Calculated properties

Calculations on a neutral Se vacancy in Sr3MgCdAs2Se2 (R3m) (Se-rich) with r2SCAN+rVV10 yield a formation enthalpy of 5.20 eV.
With r2SCAN+rVV10, we obtain for a neutral Sn vacancy defect in SnCaTe₂ (#166) (Sn-rich regime) a formation enthalpy of 0.65 eV.
Calculations on a neutral N vacancy defect in W₁₁TaTi₈N₂₀ (#99) (N-rich regime) with r2SCAN yield a formation enthalpy of 2.51 eV.
Calculations on a neutral O vacancy defect in WCa₂TeO₈ (#3) (O-rich regime) with r2SCAN yield a formation enthalpy of 2.21 eV.
With r2SCAN, we obtain for a neutral O vacancy in Ca2RuO4 (P21/c) (O-rich) a formation enthalpy of 3.83 eV.
With r2SCAN, we obtain for a neutral Ga vacancy defect in AlGaAg₂Sc₄ (#123) (Ga-rich regime) a formation enthalpy of 2.71 eV.
With r2SCAN, we obtain for a neutral N vacancy defect in HfScLi₂N₃ (#160) (N-rich regime) a formation enthalpy of 4.13 eV.
Calculations on a neutral Ga vacancy defect in GaPtCoTi (#216) (Ga-rich regime) with r2SCAN yield a formation enthalpy of 2.51 eV.
With r2SCAN+rVV10, we obtain for a neutral Se vacancy defect in Bi₃Ba₇CsSe₃ (#146) (Se-rich regime) a formation enthalpy of 4.88 eV.
With r2SCAN, we obtain for a neutral C vacancy defect in Nb₅Hf₂C₅ (#2) (C-rich regime) a formation enthalpy of 2.22 eV.
With r2SCAN, we obtain for a neutral Ni vacancy in W2NiRu (I4/mmm) (Ni-rich) a formation enthalpy of 3.25 eV.
With r2SCAN, we obtain for a neutral Al vacancy defect in AlHf₃C₂ (#164) (Al-rich regime) a formation enthalpy of 1.06 eV.
With r2SCAN, we obtain for a neutral O vacancy defect in Zr₃O₂ (#167) (O-rich regime) a formation enthalpy of 5.27 eV.
Calculations on a neutral Lu vacancy defect in bixbyite lutetium oxide (Lu-rich regime) with r2SCAN yield a formation enthalpy of 13.95 eV.
With r2SCAN, we obtain for a neutral N vacancy in Ti11Mo5N15 (I4mm) (N-rich) a formation enthalpy of 1.85 eV.
With r2SCAN, we obtain for a neutral O vacancy in Li3AlHfO5 (Cm) (O-rich) a formation enthalpy of 7.03 eV.